Comparing methods with experiment: density

### Pb3(PO4)2 (C2/c)
| source | value | notes |
|---|---|---|
| HSE06 | 6.58 g/cm³ | calculated |
| r²SCANh | 6.59 g/cm³ | calculated |
| r2SCAN | 6.8 g/cm³ | calculated |
| lab | 7.38 g/cm³ | low-temperature monoclinic, single crystal, directly measured density |
| lab | 7.43 g/cm³ | low-temperature monoclinic, single crystal, X-ray density |
| lab | 7.45 g/cm³ | - |

### α-Hg (R-3m)
| source | value | notes |
|---|---|---|
| r²SCAN+rVV10 | 13.37 g/cm³ | calculated |
| vdW-DF-cx | 13.74 g/cm³ | calculated |
| PBEsol | 13.28 g/cm³ | calculated |
| lab | 14.19 g/cm³ | solid, frozen solid |
| lab | 14.193 g/cm³ | solid, 234.35 K |
| lab | 14.26 g/cm³ | solid, solid |

### rock-salt PbS (Fm-3m)
| source | value | notes |
|---|---|---|
| LDA | 7.958 g/cm³ | calculated |
| lab | 7.6 g/cm³ | cubic, 298 K |

### Zn2(AsO4)(OH) (P-1)
| source | value | notes |
|---|---|---|
| r2SCAN | 4.59 g/cm³ | calculated |
| PBEsol | 4.591 g/cm³ | calculated |
| r²SCAN+rVV10 | 4.68 g/cm³ | calculated |
| PBE | 4.34 g/cm³ | calculated |
| lab | 4.55 g/cm³ | paradamite, measured specific gravity |
| lab | 4.67 g/cm³ | paradamite, X-ray density from cell |
| lab | 4.595 g/cm³ | paradamite, calculated from X-ray cell |